Simulation summary

Au2Cu3 (space group R-3m), neutral Au vacancy, 35-atom cell by HSE06 => near-Fermi-level density of states (DOS, window half-width ≈ 0.4 eV) 0.222 states/eV per atom
monoclinic La$_2$AgGa$_{10}$ (space group C2/m), neutral $\mathrm{v_{Ga}}$ (site 1 of 4), simulation box of 26 atoms by HSE06 (remark: doubtful: the k-mesh, or the interpolation on it, may be too coarse) => near-Fermi-level density of states (DOS, window half-width ≈ 0.4 eV) 0.273 states/eV per atom
tetragonal MgTi (space group P4/nmm), $\mathrm{Sn_{Mg}}$, 1 out of 18 by r²SCAN+rVV10 => near-Fermi-level density of states (DOS, window half-width ≈ 0.4 eV) 0.659 states/eV per atom
rhombohedral Ba$_2$Mg$_{17}$ (space group R$\bar{3}$m), $\mathrm{K_{Ba}}$, 1 out of 4 by MS2 => near-Fermi-level density of states (DOS, window half-width ≈ 0.4 eV) 0.506 states/eV per atom
orthorhombic La$_4$P$_3$F (space group Cmmm), $\mathrm{Se_{P}}$ (site 2 of 2), 1 out of 12 by HSE06 (remark: doubtful: the cells may differ in a second way, such as a distortion that only some of them made, so their differences needn't come from the stated change) => near-Fermi-level density of states (DOS, window half-width ≈ 0.4 eV) 0.356 states/eV per atom
cubic Cu$_3$AlTe$_4$ (space group P$\bar{4}$3m), $\mathrm{Ga_{Al}}$, 1 out of 4 by PBEsol => near-Fermi-level density of states (DOS, window half-width ≈ 0.4 eV) 0.423 states/eV per atom
TaNb2W4Cr (space group C2/m) by HISS+SOC => near-Fermi-level density of states (DOS, window half-width ≈ 0.4 eV) 0.500 states/eV per atom
Sc3In2Al (space group P4/mmm), neutral Sc vacancy (next to 8 In and 4 Sc), 24-atom cell by TM => near-Fermi-level density of states (DOS, window half-width ≈ 0.4 eV) 0.745 states/eV per atom
orthorhombic Hf$_2$WIrO$_8$ (space group Cmm2), neutral $\mathrm{v_{Hf}}$ (site 1 of 2), simulation box of 24 atoms by PBEsol => near-Fermi-level density of states (DOS, window half-width ≈ 0.4 eV) 0.379 states/eV per atom
MgLaSc2Pd4 (space group R-3m), Hf substituting for Sc, 1 in 8 by r²SCAN+SOC => near-Fermi-level density of states (DOS, window half-width ≈ 0.4 eV) 0.615 states/eV per atom
RhCoZnSn (space group F-43m) by r2SCAN => near-Fermi-level density of states (DOS, window half-width ≈ 0.4 eV) 0.446 states/eV per atom, spin polarisation near the Fermi level 1.70 %, maximum local spin moment 1.178 μB
monoclinic LaZr$_2$CrN$_4$ (space group P2$_1$/m), neutral $\mathrm{v_{Cr}}$, simulation box of 32 atoms by r2SCAN => near-Fermi-level density of states (DOS, window half-width ≈ 0.4 eV) 0.416 states/eV per atom